r²SCAN on HSE06 geometries predicts that a Cu atom occupying a La lattice site in hexagonal lanthana (charge state +1, total spin 1/2, approximate point group C1) (remark: a lower, rearranged state exists) has a net spin on all the Cu atoms of 0.00 electrons, a net spin on all the La atoms of -0.01 electrons and a net spin on all the O atoms of 1.01 electrons.
DD-PBE0 on HSE06 geometries predicts that a Cu atom occupying a Ga lattice site in zinc-blende gallium phosphide (#216) (charge state -1, total spin 1/2, approximate point group C1) has a net spin on all the Cu atoms of 0.25 electrons, a net spin on all the Ga atoms of 0.10 electrons and a net spin on all the P atoms of 0.65 electrons.
r²SCAN on HSE06 geometries gives a Na atom occupying a Zn lattice site adjacent to a Cu atom occupying a Zn lattice site in wurtzite zinc oxide (q = 0, S = 1, approx. Cs point group) a net spin on all the Cu atoms of 0.90 electrons, a net spin on all the Na atoms of 0.00 electrons, a net spin on all the O atoms of 1.00 electrons and a net spin on all the Zn atoms of 0.10 electrons.
PBEsol on HSE06 geometries gives Cu on Mg's site in MgO (Fm-3m) (charge 0, spin 1/2, about D4h symmetry) a net spin on all the Cu atoms of 0.60 electrons, a net spin on all the Mg atoms of 0.01 electrons and a net spin on all the O atoms of 0.38 electrons.
DD-PBE0 on HSE06 geometries gives Zr on Si's site next to interstitial Cu in alpha-quartz SiO2 (P3221) (charge +2, spin 1/2, about C1 symmetry) a net spin on all the Cu atoms of 0.85 electrons, a net spin on all the O atoms of 0.15 electrons, a net spin on all the Si atoms of 0.00 electrons and a net spin on all the Zr atoms of 0.00 electrons.